DFT results

1. rubidium lithium neptunium chloride Rb3Li2NpCl9 (P-3m1): r2SCAN+U mean Bader charge (Rb) 0.89 e, mean Bader charge (Li) 0.91 e, mean Bader charge (Np) 2.33 e, mean Bader charge (Cl) -0.76 e
2. Sc6SiTe3S2 (C2/m): r²SCAN mean Bader charge (Sc) 1.58 e, mean Bader charge (Si) -2.18 e, mean Bader charge (Te) -1.32 e, mean Bader charge (S) -1.65 e
3. Na6P4O10·4H2O (P-1): r²SCAN mean Bader charge (Na) 0.90 e, mean Bader charge (H) 0.62 e, mean Bader charge (P) 2.61 e, mean Bader charge (O) -1.49 e
4. Ca4CdSe5 (R-3m): r2SCAN+rVV10 mean Bader charge (Ca) 1.50 e, mean Bader charge (Cd) 0.93 e, mean Bader charge (Se) -1.38 e
5. Ca3HfPt4 (P4/mmm): r²SCAN mean Bader charge (Ca) 1.37 e, mean Bader charge (Hf) 1.89 e, mean Bader charge (Pt) -1.50 e
6. titanium niobium silicide Ti2NbSi (P4/mmm): r²SCAN mean Bader charge (Ti) 0.97 e, mean Bader charge (Nb) -0.32 e, mean Bader charge (Si) -1.61 e
7. potassium calcium iodide K2Ca3I8 (C2/m): r2SCAN+rVV10 mean Bader charge (K) 0.84 e, mean Bader charge (Ca) 1.53 e, mean Bader charge (I) -0.78 e
8. La2SbO2 (I4/mmm): r²SCAN mean Bader charge (La) 1.98 e, mean Bader charge (Sb) -1.25 e, mean Bader charge (O) -1.35 e